Calculated properties

* ordered Sn0.1Si0.4Ge0.5 (I-4m2): GFN1-xTB (tight binding) volume per atom 24.0 Å^3/atom
* hcp Ru, +1.5% biaxial strain parallel to (0001): DFT-r2SCAN (remark: without LO-TO splitting) maximum zone-center phonon frequency (no LO-TO splitting) 264 cm^-1